First-principles data

| Formula | Symmetry | Theory | Im ε_inter at ħω = 3 eV | Im ε_inter at ħω = 5 eV |
|---|---|---|---|---|
| YZr3 | Cmcm, #63 | r²SCAN | 15 | 6.5 |